Computed values

Calculations on Bi2S2Se in Immm with GGA-PBEsol yield a θD from elastic constants of 154.9 K.
Calculations on a neutral zirconium interstitial (Zr_{i}) in Zr5Sb3 in P63/mcm (32-site supercell, μ_Zr at the Zr-rich limit) with DFT-LDA (remark: doubtful: it includes the strain energy of another functional's geometry) yield a formation energy of 0.5 eV.
With GGA-PBEsol, we obtain for a (101) thin film of Cu2V (~10 Å thick ({331} of the parent cubic lattice), outermost Cu replaced by Au) an E_vac − EF of 4.9 eV.
Calculations on Nb9Te16Se2 in P1 (close dopant pair) with CHGNet 0.3.0 (machine-learned potential) (remark: doubtful: it relaxed to a cell whose proportions differ from the given one's by over 8%) yield a pair interaction energy (negative = attractive) of 0.039 eV.